| Formula | Space group | Method | Theoretical minimum vertical gap between the valence and conduction bands [eV] |
|---|---|---|---|
| Rb2Al2As2O7 | No. 164 | HSE06 | 5.70 |
| Cs2PdBi2 | No. 63 | HSE06 | 1.30 |